- trigonal ordered InP0.375Sb0.625 in P3m1: PET-OMAD-S (machine-learned potential) Hill-averaged shear modulus GH 20.48 GPa, VRH-averaged elastic modulus E 53.67 GPa, elastic stiffness constant C11 72.95 GPa, elastic stiffness constant C12 35.06 GPa, elastic stiffness constant C13 29.04 GPa, elastic stiffness constant C33 92.83 GPa
- orthorhombic Cs2GeTe2 in Ibam: HSE06 hybrid DFT computed energy gap 1.8 eV
- cubic As3B4Sb in P-43m: GFN1-xTB (tight binding) polycrystalline Poisson's ratio ν (Hill average) 0.192, estimated Vickers hardness (empirical correlation) 17.12 GPa, longitudinal sound speed in the polycrystalline material 7.135 km s⁻¹, polycrystalline shear wave velocity 4.403 km s⁻¹, elastic-constant Debye temperature TD 602.4 K
- rhombohedral magnesium aluminum oxide (MgAl10O16) in R3m, +1.6% strain along [1-100], no Poisson relaxation: GW (G0W0 from r2SCAN) computed lowest direct bandgap 7.549 eV